DFT results

Calculations on Mg5Cd (Amm2) with rMS-RPBEl yield a heat of formation of 0.0 eV/atom. Calculations on ZrTeSe4 (C2/m) ((100) biaxial strain, ε = +3%) with v2-sregTM yield a directional harmonic mean hole mass ⟨1/mh*⟩⁻¹ of 0.191 m₀. With HSE06 hybrid DFT, we obtain for Mg2CdZn2Se5 (I-4m2) a calculated electronic band gap of 2.6 eV. Calculations on Hf3TiPd12 (P-3m1) with SevenNet-0 (machine-learned potential) yield a heat of formation of -0.8 eV/atom. Calculations on K2MgGeS4 (I-42m) with DFT (PBEsol) yield a lowest zone-centre optic mode frequency (negative when imaginary) of 90.26 cm⁻¹, a mean electronic dielectric constant ε∞ of 4.513, a direction-averaged n(0) of 2.124 and a ne − no of 0.131. Calculations on NiW (Pm-3m) with PET-OMat-S (machine-learned potential) (remark: without LO-TO splitting) yield a top zone-centre optical mode of 46 cm⁻¹. Calculations on L12 FePd3 with r2SCAN+SOC yield a calculated electronic band gap of 0.0 eV. In the lab, it shows a band gap of 0 eV (a metal, no gap). Calculations on Tl2SnSeTe (P21/m) (in the K2SnSeTe lattice) with r2SCAN meta-GGA yield an average nearest-neighbor distance ⟨dNN⟩ of 2.927 Å and an average distance from the Tl site to its first coordination shell of 3.489 Å. With AM05, we obtain for Hf3ZrC2 (C2/m) a calculated electronic band gap of 0.0 eV. With DFT-LDA, we obtain for TaCd (Cmme) a density of electronic states g(E) within roughly 0.2 eV on either side of the Fermi level of 0.517 states/eV per atom and a Fermi-surface average of vF of 4.957 10⁵ m/s. With DFT (PBEsol), we obtain for La2Mn3ZnSn4 (P-4m2) (remark: not the ground state) a heat of formation of -0.3 eV/atom. Calculations on BaSrCa4P2Sb2 (I4mm) with WC yield a calculated electronic band gap of 1.6 eV. Calculations on Ba2Zn7Cd (P-4m2) (+1% uniaxial strain along [110]) with SevenNet-0 (machine-learned potential) yield an energy difference ΔE with respect to the unstrained lattice of 0.118 meV/atom and a uniaxial stress (tension positive) of 0.167 GPa. Calculations on CdSnAsSb (Cc) (uniaxial strain ∥ [001]: +1%) with r2SCAN meta-GGA yield an energy difference ΔE with respect to the unstrained lattice of 0.558 meV/atom and a uniaxial stress (tension positive) of 0.619 GPa. With DFT (PBEsol), we obtain for Pt3AlNi4 (Pmm2) a density of electronic states g(E) within roughly 0.2 eV on either side of the Fermi level of 1.281 states/eV per atom, a spin polarisation near the Fermi level of -59.51 %, a polycrystalline shear modulus in the Voigt-Reuss-Hill approximation of 77.49 GPa, a Young's modulus (Voigt–Reuss–Hill average) of 208.9 GPa, a largest local magnetic moment (spin contribution) of 0.731 μB and a Poisson's ratio (Voigt–Reuss–Hill average) of 0.348. With MACE-MPA-0 (machine-learned potential), we obtain for SrMg2Bi2O8 (R-3) a polycrystalline shear modulus in the Voigt-Reuss-Hill approximation of 14.36 GPa, a Young's modulus (Voigt–Reuss–Hill average) of 39.33 GPa, a c11 of 111.0 GPa, a c12 of 62.11 GPa, a c13 of 29.96 GPa and a c33 of 47.73 GPa.